Calculated properties

Q: What does r2SCAN+rVV10 give for Ru(EtCp)2 adsorbed on Ru(0001), with a quarter layer of O in hcp hollows (2×2) (coverage 0.99 per nm², intact)?
A: The net Bader charge of the adsorbate is 0.10 e and the adsorption-induced work function change is -1.32 eV.

Q: What does rev-vdW-DF2 give for CC(O)O/Mo(321)?
A: The net Bader charge of the adsorbate is -1.96 e, the adsorbate-induced work function change, one adsorbate per 1.11 nm² is 0.27 eV and the highest-frequency harmonic mode of the adsorbate is 1267 cm^-1.

Task: estimate the r2SCAN+rVV10 result for SiH2(NMe2)2 adsorbed on α-cristobalite SiO2(101) with 4.9 single silanols per nm² (molecular adsorbate, areal density 0.61 nm⁻²).
Answer: net Bader charge of the adsorbate 0.12 e and shift in the local vacuum level above the surface upon adsorption -0.80 eV